| compound | symmetry | theory | result |
|---|---|---|---|
| YPtAl2 | No. 62 | r²SCAN | formation energy -1.05 eV/atom |
| Rb2UBr5F | No. 8 | r2SCAN+U | net magnetic moment 0.22 μB/atom |
| K3LiMo2O8 | P-3m1 | r²SCAN | calculated band gap 4.87 eV |
| C2H6N2O | No. 14 | HSE | calculated least direct gap 6.76 eV; calculated band gap with spin-orbit coupling 6.65 eV |